We ran r2SCAN-D4/SMD//B3LYP-D4 with 12 explicit outer waters on complex formation in aqueous solution according to [Cu(H2O)4]⁺ + C2H3N3 ⇄ [Cu(C2H3N3)(H2O)2]⁺ + 2 H2O (ligand, in any protonation state: 1,2,3-triazole) (remark: the same calculation in ωB97M-V/SMD missed its lab check; the method's mean absolute error on like measurements is 1.9 log units) and found that its log10 of the stability constant at 25 °C is 5.9.
We ran PBE0-D3(BJ)/SMD//B3LYP-D4 with no outer waters on the conversion of [Pb(H2O)6]²⁺ to [Pb(C2H7NO)(H2O)4]²⁺ in water with uptake of one C2H7NO and loss of 2 H2O (ligand, in any protonation state: ethanolamine) (remark: the same calculation in ωB97M-V/SMD missed its lab check; the method's mean absolute error on like measurements is 8.8 log units) and found that its log10 of the stability constant at 25 °C is 6.2.
When the aqueous equilibrium [Fe(H2O)6]³⁺ + C3H4N2 ⇌ [Fe(C3H4N2)(H2O)5]³⁺ + H2O (ligand, in any protonation state: imidazole) is calculated with ωB97M-V/SMD//B3LYP-D4 with no outer waters (remark: this method missed its lab check; the method's mean absolute error on like measurements is 8.1 log units), the log10 of the stability constant at 25 °C is 5.6 and the standard free energy of reaction (ΔG°_r, 25 °C) is -32.2 kJ/mol.
We ran LC-ωPBE-D3(BJ)/SMD//B3LYP-D4 with no outer waters on the aqueous equilibrium [Cd(H2O)7]²⁺ + Cl⁻ ⇌ [CdCl(H2O)5]⁺ + 2 H2O (remark: the same calculation in ωB97M-V/SMD missed its lab check; the method's mean absolute error on like measurements is 8.8 log units) and found that its log10 of the stability constant at 25 °C is 12.4.
We ran ωB97M-V/C-PCM//B3LYP-D4 with no outer waters on the aqueous equilibrium [Zn(H2O)6]²⁺ + F⁻ ⇌ [ZnF(H2O)5]⁺ + H2O (remark: the same calculation in ωB97M-V/SMD missed its lab check) and found that its log10 of the stability constant at 25 °C is 14.9.
When the reaction [Hg(H2O)6]²⁺ + SO4²⁻ ⇌ [Hg(SO4)(H2O)5] + H2O in aqueous solution (ligand, in any protonation state: sulfate) is calculated with ωB97M-V/SMD//B3LYP-D4 with no outer waters (remark: this method missed its lab check; the method's mean absolute error on like measurements is 8.1 log units), the log10 of the stability constant at 25 °C is 10.3 and the standard free energy of reaction (ΔG°_r, 25 °C) is -58.6 kJ/mol.
When the conversion of aqueous [Ca(H2O)8]²⁺ to [Ca(NO3)(H2O)6]⁺ with uptake of one NO3⁻ and loss of 2 H2O (ligand, in any protonation state: nitrate) is calculated with r2SCAN-D4/SMD//B3LYP-D4 with 12 explicit outer waters (remark: the same calculation in ωB97M-V/SMD missed its lab check; the method's mean absolute error on like measurements is 1.9 log units), the log10 of the stability constant at 25 °C is 3.4.
When the aqueous 1:1 reaction of [Ru(H2O)6]³⁺ with the S2O3²⁻ anion yielding [Ru(S2O3)(H2O)5]⁺ plus H2O (ligand, in any protonation state: thiosulfate) is calculated with LC-ωPBE-D3(BJ)/SMD//B3LYP-D4 with no outer waters (remark: the same calculation in ωB97M-V/SMD missed its lab check; the method's mean absolute error on like measurements is 8.8 log units), the log10 of the stability constant at 25 °C is 28.1.